## C1 In2 Pd2 Rh4 in P4/mmm, no. 123
isotropic Eliashberg theory in r2SCAN results
isotropic Eliashberg Tc: 0.3 K

## C4 Nb1 Zr3 in R-3m, no. 166
isotropic Eliashberg theory in PBEsol results
isotropic Eliashberg Tc: 2.6 K

## Ag5 Ba1 La4 in P4/mmm, no. 123
isotropic Eliashberg theory in r2SCAN results
isotropic Eliashberg Tc: 1.3 K

## pyrite-type PdSb2
isotropic Eliashberg theory in PBEsol results
isotropic Eliashberg Tc: 0.0 K
measured: superconducting temperature 1.25 K

## C7 Sc5 W2 in Cmmm, no. 65
isotropic Eliashberg theory in PBEsol results
isotropic Eliashberg Tc: 0.0 K

## CrB-type VB in Cmcm, no. 63
isotropic Eliashberg theory in r2SCAN results
isotropic Eliashberg Tc: 0.0 K

## Mg4 Pd1 Y1 in Pmma, no. 51
isotropic Eliashberg theory in r2SCAN results
isotropic Eliashberg Tc: 0.0 K

## Y2PS in R-3m, spin-orbit: if heavy
isotropic Eliashberg theory in r2SCAN results
isotropic Eliashberg Tc: 0.0 K

## Ga1 N1 Zr2 in P6_3/mmc, no. 194
isotropic Eliashberg theory in r2SCAN results
isotropic Eliashberg Tc: 0.8 K

## Al1 Ge1 Sc1 in Cmcm, no. 63
isotropic Eliashberg theory in r2SCAN results
isotropic Eliashberg Tc: 0.0 K

## N5 Sc4 Ti1 in I4/m, no. 87
isotropic Eliashberg theory in r2SCAN results
isotropic Eliashberg Tc: 0.1 K

## C2 N1 Ti6 in P4_2/mnm, no. 136
isotropic Eliashberg theory in r2SCAN results
isotropic Eliashberg Tc: 0.3 K